Simulation summary

## AgCuAl3 (P-3m1, no. 164)
HSE06 results
remark: doubtful: it includes the strain energy of another functional's geometry
formation energy: 0.0 eV/atom

## Ba2Sr2Zn (I4/mmm)
rev-vdW-DF2 results
remark: doubtful: it includes the strain energy of another functional's geometry
formation energy: -0.1 eV/atom

## Sr2P (R-3m, no. 166)
MACE-MPA-0 (machine-learned potential) results
formation energy: -0.9 eV/atom

## Li4Si2Se3S3 (P1, no. 1)
LDA results
formation energy: -1.0 eV/atom

## ordered Hf0.75Zr0.25S2 (Cm, no. 8)
r²SCAN+D3(BJ) results
formation energy: -1.9 eV/atom

## InGaSeS (Ima2)
SCAN+rVV10 results
remark: doubtful: it includes the strain energy of another functional's geometry
formation energy: -0.6 eV/atom

## Mg2TeO5 (C2/c)
HSE06 results
remark: doubtful: it includes the strain energy of another functional's geometry
formation energy: -2.0 eV/atom

## Bi2Sb2Se3Te3 (P2/m, no. 10), sheet, 1-layer
PET-MAD-S 1.6 (machine-learned potential) results
remark: doubtful: it includes the strain energy of another functional's geometry
formation energy: -0.2 eV/atom

## Ti3Te2 (I4/mmm, no. 139)
r²SCAN+rVV10 results
remark: doubtful: it includes the strain energy of another functional's geometry
formation energy: -0.6 eV/atom

## BaGdO2 (R-3m, no. 166)
r²SCAN results
formation energy: -3.0 eV/atom

## Ga2PbBr6 (R3, no. 146)
rev-vdW-DF2 results
formation energy: -1.0 eV/atom

## Ba2Si3 (Cmcm, no. 63)
PET-OMat-S (machine-learned potential) results
formation energy: -0.4 eV/atom

## Ta2S, sheet
PET-OMat-S+D3(BJ) (machine-learned potential) results
formation energy: -0.5 eV/atom

## Ga2Al8P4Sb5As (C2, no. 5)
r²SCAN results
formation energy: -0.4 eV/atom

## Sr2AgB2S6 (C2/m)
WC results
formation energy: -1.0 eV/atom

## MgV2Cl6 (C2/m), sheet, 1 layer
rVV10 results
remark: not the ground state
formation energy: -1.5 eV/atom

## Pt6Ir4AlCo (Amm2, no. 38)
LDA results
remark: not the ground state; doubtful: it includes the strain energy of another functional's geometry
formation energy: -0.1 eV/atom

## YRh4Ga2Al (R-3m, no. 166)
HSE06 results
remark: doubtful: it includes the strain energy of another functional's geometry
formation energy: -1.1 eV/atom

## NiV2F12 (P-1, no. 2)
HSE06 results
remark: doubtful: it includes the strain energy of another functional's geometry
formation energy: -2.7 eV/atom

## Sc4Ru2PdGa (R-3m, no. 166)
vdW-DF3-opt1 results
remark: doubtful: it includes the strain energy of another functional's geometry
formation energy: -0.7 eV/atom

## Hf5ZrVN7 (R3m, no. 160)
GAM results
remark: not the ground state; doubtful: it includes the strain energy of another functional's geometry
formation energy: -0.9 eV/atom

## MnFe4 (Fmmm, no. 69)
PBEsol results
formation energy: 0.0 eV/atom

## HfTi2MoN4 (P-3m1)
optB88-vdW results
remark: doubtful: it includes the strain energy of another functional's geometry
formation energy: -1.4 eV/atom

## Ca2MgAsSb (Cmc21, no. 36)
r²SCAN results
formation energy: -1.2 eV/atom